We ran RPBE//rev-vdW-DF2 on the reaction AlH(CH3)2* → Al(CH3)2* + H* on Al-terminated RuAl(100) precovered with 6.5 CH3 per nm² (1.07 nm² cell) (remark: the layer rearranges into a higher form than its reference, and a lower one may exist; an adsorbed state may be short-lived; the barrier may be too high, as the path starts above the reactants' lowest state) and found that its reverse reaction barrier with respect to separately adsorbed products is 1.02 eV.
We ran RPBE//rev-vdW-DF2 on the splitting of surface-bound Si3H8 into surface-bound SiH3SiHSiH3 and H on the Co/Si-terminated (100) face of CoSi already carrying 4.3 PF3 adsorbates per square nanometer (cell cross-section 1.17 nm^2) (remark: an adsorbate has partly split; further bonds break past the saddle) and found that its reverse reaction barrier with respect to separately adsorbed products is 0.78 eV.
We ran r2SCAN+rVV10//rev-vdW-DF2 on SiH4* → SiH3* + H* on I-precovered, Si-terminated TaSi2(10-12) (6.5 I/nm²) (cell cross-section 1.53 nm^2) (remark: the same calculation in rev-vdW-DF2 missed its lab check on clean surfaces' barriers; the surface itself rearranges; the layer rearranges into a higher form than its reference, and a lower one may exist; an adsorbed state may be short-lived; the barrier may be far too high, as the path may not begin at the reactant's lowest pose; the search may have missed a lower arrangement of the layer; getting through the layer probably has a higher barrier) and found that its reverse reaction barrier with respect to separately adsorbed products is 0.26 eV.
When the reaction Ir(MeCp)(cod)* → Ir(cyclo[CCH2CH2CHCHCH2CH2CH])(MeCp)* + H* on Ir(111) precovered with 3.7 N per nm² (1.61 nm² cell, cod: 1,5-cyclooctadiene) is calculated with rev-vdW-DF2 (remark: this method missed its lab check on clean surfaces' barriers; an adsorbate's ring lies on the surface, and has nearly left its metal), the reverse reaction barrier with respect to separately adsorbed products is 2.53 eV.
We ran r2SCAN+rVV10//rev-vdW-DF2 on H elimination from adsorbed SiH3Cl to adsorbed SiH2Cl on Si-terminated PtSi(011) (lattice axes b < a < c) carrying 5.1 F/nm² (cell cross-section 1.58 nm^2) (remark: the same calculation in rev-vdW-DF2 missed its lab check on clean surfaces' barriers; the surface itself rearranges; the layer rearranges into a higher form than its reference, and a lower one may exist; the products may have a lower form, or attract; the top lies below the separated reactants or products) and found that its reverse reaction barrier with respect to separately adsorbed products is -0.30 eV.
We ran RPBE//rev-vdW-DF2 on the CO* → C* + O* step on the Si-terminated NbSi2(10-12) surface at an Si precoverage of 13.7 atoms per nm² (cell cross-section 1.53 nm^2) (remark: the layer has a lower arrangement that the search missed; the surface itself rearranges) and found that its reverse reaction barrier with respect to separately adsorbed products is 2.04 eV, its TS energy vs. gas-phase reactant is 0.44 eV and its change in transition-state energy from the clean surface, with both energies relative to the gas is 0.03 eV.
We ran RPBE//rev-vdW-DF2 on the reaction SiH3Cl* → SiH2Cl* + H* on Si-terminated MnP-type RhSi(011) (axes b < a < c) precovered with 8.8 Cl per nm² (cell cross-section 1.58 nm^2) (remark: the layer rearranges into a higher form than its reference, and a lower one may exist; an adsorbed state may be short-lived) and found that its reverse reaction barrier with respect to separately adsorbed products is 1.10 eV.
When *CH3CH2I → *C2H5 + *I on Rh(111) predosed with iodine to 5.0 atoms nm⁻² (cell cross-section 1.01 nm^2) is calculated with RPBE//rev-vdW-DF2, the reverse reaction barrier with respect to separately adsorbed products is 0.90 eV and the change in transition-state energy from the clean surface, with both energies relative to the gas is 1.38 eV.
We ran r2SCAN+rVV10//rev-vdW-DF2 on the elementary step SiH3Cl* → SiH3* + Cl* on RuSi(110) (CsCl structure, Ru/Si termination) precovered with 14.4 Si nm⁻² (cell cross-section 0.97 nm^2) (remark: the same calculation in rev-vdW-DF2 missed its lab check on clean surfaces' barriers; the surface itself rearranges) and found that its reverse reaction barrier with respect to separately adsorbed products is 1.43 eV.
We ran RPBE//rev-vdW-DF2 on SiH3CH3* → SiH2CH3* + H* on F-precovered, Si-terminated Mo3Si(110) (17.7 F/nm²) (cell cross-section 1.35 nm^2) (remark: the surface itself rearranges; the layer rearranges into a higher form than its reference, and a lower one may exist; an adsorbed state may be short-lived) and found that its reverse reaction barrier with respect to separately adsorbed products is 1.25 eV.
When Si3H8(ads) → SiH3SiH2SiH2(ads) + H(ads) on Ni-terminated δ-Ni2Si(100) (axes b < a < c), Cl-precovered at 5.7 nm⁻² (cell cross-section 1.05 nm^2) is calculated with rev-vdW-DF2 (remark: this method missed its lab check on clean surfaces' barriers; an adsorbate has partly split), the reverse reaction barrier with respect to separately adsorbed products is 0.66 eV.
We ran optB88-vdW//rev-vdW-DF2 on the reaction SiH3Cl* → SiH3* + Cl* on Si-terminated IrSi(011) (axes b < a < c) precovered with 4.4 PF3 per nm² (1.57 nm² cell) (remark: the same calculation in rev-vdW-DF2 missed its lab check on clean surfaces' barriers; an adsorbed state may be short-lived; only an estimate, as no saddle converged) and found that its reverse reaction barrier with respect to separately adsorbed products is 1.13 eV.